DFT results

At the LAK level, Sr2SnTiO6 (Pmm2, No. 25) (remark: doubtful: it includes the strain energy of another functional's geometry) shows an E_form of -3.02 eV atom⁻¹.
According to SevenNet-0 (machine-learned potential), cubic CsPbF3 (Pm-3m, No. 221) has an E_form of -2.51 eV atom⁻¹.
At the DFT (LDA) level, LaMnAu2 (P4/mmm, No. 123) (remark: doubtful: it includes the strain energy of another functional's geometry) shows an E_form of -0.22 eV atom⁻¹.
At the SevenNet-l3i5 (machine-learned potential) level, FeNi3B3 (Cc, No. 9) shows an E_form of -0.28 eV atom⁻¹.
According to DFT-PBE, W2MnFe (P4/mmm) has an E_form of 0.14 eV atom⁻¹.
According to DFT-PBE, AlB3P4 (P-6m2, No. 187) (remark: doubtful: it includes the strain energy of another functional's geometry) has an E_form of 0.40 eV atom⁻¹.
According to PET-OMat-S (machine-learned potential), Al2GaP2As (P3m1) has an E_form of -0.52 eV atom⁻¹.
According to r2SCAN+rVV10, Pb2Si3C3Sn2 (R3m, No. 160) has an E_form of 0.34 eV atom⁻¹.
According to DFT-PBEsol, AuBiTeSe (R3m, No. 160) has an E_form of -0.11 eV atom⁻¹.
At the DFT-PBEsol level, a sheet of NiTiO2Br2 shows an E_form of -1.63 eV atom⁻¹.
According to revPBE, Co3PdFe2 (P3m1, No. 156) has an E_form of 0.08 eV atom⁻¹.
At the DFT (r2SCAN) level, Cd2Hg3ZnTe6 (P3m1, No. 156) (P3m1 order with 30% unlike pairs) shows an E_form of -0.36 eV atom⁻¹.